First-principles data

With rev-vdW-DF2, we obtain for B₂₅C₆N₂₅ in Pm, #6 a net magnetic moment μ of 0.00 μ_B/atom. With r2SCAN, we obtain for HfMgB₄(0001) surface in P6/mmm, #191 an E_surf of 1.65 J/m2. Calculations on Sr2EuMgSi2O8 in P21/c with r2SCAN yield a shear modulus μ of 63 GPa and a Young's modulus of 159 GPa. Calculations on MoCrF₆ in R3̄, #148 (temperature: 300) with r2SCAN+U+rVV10 yield a four-phonon contribution to the total scattering rate of heat-carrying phonons at 300 K (BTE, r2SCAN+U) of 7.8 % and a phonon mean free path at 50% cumulative lattice thermal conductivity at 300 K (BTE, r2SCAN+U) of 35.7 nm. With r2SCAN+D4, we obtain for Y3N2F2 in R-3m an optical transmission window width above the lowest-energy plasmon of 1.20 eV, a spectral width of the hyperbolic region of 0.83 eV, a C* value in CIELAB colour space of 56, a color coordinate L* of 39, an a* of 55 and a b* of 4. Calculations on Hg₃Mg₂Ca₃ in P6₃/mcm, #193 with r2SCAN, for the best-conducting or the mean polarisation yield a lowest plasmon excitation energy (polarization-averaged or polarized along the best-conducting direction) of 10.09 eV. With r2SCAN, we obtain for Ba₃BO₄F in I4/mcm, #140 a net magnetic moment μ of 0.00 μ_B/atom. With r2SCAN, we obtain for Ni₇Fe₃Gd₂(011) surface in Cmmm, #65 an E_surf of 2.07 J/m2. Calculations on Y3AgCuAuTe6 in P3m1 with phonons at Γ and the response to a field (r2SCAN) yield a static permittivity entered in the AMSET transport calculation of 16.5 and an effective polar-optical-phonon (POP) energy of 20 meV. Calculations on Tl2CdO2 in P-3m1 with HSE06 yield a theoretical electronic band gap of 1.12 eV. Calculations on the (10-11) surface of Cr3C2N in P-62m (no spin) with r2SCAN yield a work function φ of 4.62 eV. Calculations on TaW3O12(NO2) in R-3m with r2SCAN+U yield a shear modulus μ of 101 GPa and a Young's modulus of 243 GPa. Calculations on Lu₂O₄ in Fmmm, #69 with r2SCAN yield a volume of 16.0 Å³ per atom. With G0W0@r2SCAN (with r2SCAN's spin-orbit coupling added), we obtain for MgAlBiTe in R3m a theoretical lowest direct G₀W₀ quasiparticle gap including SOC of 0.77 eV and a theoretical difference between the direct and fundamental band gaps (G0W0+SOC) of 0.00 eV. Calculations on BiY₂La₇P₆S₂ in R3̄, #148 with Meep, on r2SCAN yield a photomask dense-line image contrast of 95.9 % and a two-pitch best-focus delta of the mask of 5.6 nm. Calculations on FeTlO₂ in R3m, #160 (double counting: following, bands: pbesol, kelvin: 600, wavelength: 633) with PBEsol+DMFT at 600 K with no U on the anions (remark: as a metal, which may be false) yield a paramagnetic-phase gap from DMFT optics of 0.0 eV, a reflectance at a wavelength of 633 nm from dynamical mean-field theory of 32 %, an absorption coefficient at a wavelength of 633 nm from dynamical mean-field theory of 32.6 per μm, a ratio of DMFT to DFT optical spectral weight up to 0.5 eV of 29 %, a solar absorptance α_s of the smooth metallic surface (DMFT) of 64 % and a visible light transmittance of a 10 nm metal film (DMFT) of 56 %. Calculations on CaHfNi2Sb2 in P-4m2 with r2SCAN yield a net magnetic moment μ of 0.00 μ_B/atom. Calculations on CuLa₃O₆ in P2/m, #10 with phonons at Γ and the response to a field (r2SCAN+U) yield a static permittivity entered in the AMSET transport calculation of 18.4 and an effective polar-optical-phonon (POP) energy of 52 meV. Calculations on ordered Ta₀.₇₅Nb₀.₂₅C in R3̄m, #166 with r2SCAN yield an incompressibility of 332 GPa. Calculations on Sn₃Sr in R3̄m, #166 with HSE06 with spin-orbit coupling yield a SOC-included electronic gap at the HSE06 level of 0.00 eV, a signed inversion gap at the HSE06 level (positive if normal, negative if inverted) of -0.34 eV and a topological bandgap E_g,topo (HSE06) of 0.00 eV. With r2SCAN, we obtain for Cu₁₆Li₆Si₇ in Fm3̄m, #225 a spectral width of the hyperbolic region of 0.00 eV, a C* value in CIELAB colour space of 8, a color coordinate L* of 73, an a* of 8, a b* of -2 and a lowest principal plasma energy of 3.98 eV. Calculations on BS (boron monosulfide) in P3̄m1, #164 (carriers: electrons) with a thermal average over PBEsol's bands (fitted to HSE06's) yield a m*_cond (electrons, HSE06 bands) of 0.437 m_0. With Boltzmann equation in r2SCAN+rVV10, we obtain for alpha-tin selenide a coherence fraction κ_C/(κ_P + κ_C) at 300 K from r2SCAN BTE calculations of 4.09 %, a r2SCAN BTE phonon thermal conductivity κ_ph in the direction of poorest heat conduction at 300 K of 0.94 W/(m·K), a r2SCAN BTE mode-averaged phonon linewidth normalized by frequency at 300 K of 1.82 % and a direction-averaged lattice contribution to the thermal conductivity at 300 K from Boltzmann transport theory at the r2SCAN level of 1.75 W/(m·K). In the lab, it shows a thermal conductivity of 0.65 W/(m K) (polycrystal, 300 K, total). With Boltzmann equation in r2SCAN, we obtain for GaBe₂CuTe₄ in I4̄, #82 (temperature: 300) an average κ_L (r2SCAN, 300 K) of 17.8 W/(m·K), a r2SCAN BTE phonon thermal conductivity κ_ph in the direction of poorest heat conduction at 300 K of 16.98 W/(m·K), a r2SCAN Boltzmann-transport lattice thermal conductivity anisotropy (highest/lowest direction) at 300 K of 1.07, a r2SCAN BTE mode-averaged phonon linewidth normalized by frequency at 300 K of 0.74 % and a coherence fraction κ_C/(κ_P + κ_C) at 300 K from r2SCAN BTE calculations of 0.31 %. Calculations on Sr2Ge in Fm-3m with r2SCAN yield a crystallographic density D_x of 3.68 g/cm³, a decomposition energy ΔE_d (compound minus competing phases) of 7 meV/atom and an E_coh of 3.13 eV atom⁻¹. Calculations on In2SbTe in P4/mmm with r2SCAN yield a crystallographic density D_x of 6.85 g/cm³, a decomposition energy ΔE_d (compound minus competing phases) of 115 meV/atom, an E_coh of 2.65 eV atom⁻¹ and a DOS(E_F) of 0.32 per eV per atom. With r2SCAN, we obtain for Al₄CuSc in P4/mmm, #123 a crystallographic density D_x of 3.81 g/cm³, a decomposition energy ΔE_d (compound minus competing phases) of 38 meV/atom, an E_coh of 4.09 eV atom⁻¹ and a DOS(E_F) of 0.24 per eV per atom. Calculations on As₂Te₃ (arsenic telluride) in C2/m, #12 with HSE06+D3 yield a theoretical electronic band gap of 0.55 eV. As measured, it has a band gap of 1.0 eV (monoclinic, 0 K). With strained cells' stresses (r2SCAN+rVV10), we obtain for ordered Sn₀.₅Ge₀.₅Te₀.₅Se₀.₅ in Pmn2₁, #31 (temperature: 900, bands: hse06, carriers: holes, doping: 19) a longitudinal elastic modulus (AMSET input) of 50 GPa. Calculations on GaScO₃ in R3c, #161 with G0W0 with spin-orbit coupling yield a theoretical electronic band gap of 6.23 eV. Calculations on Mn2InO5 in Pbam with r2SCAN+U yield an E_f of -1.94 eV atom⁻¹. Calculations on Y5Co2Bi in I4/mcm with PBEsol yield a shear modulus μ of 15 GPa and a Young's modulus of 43 GPa.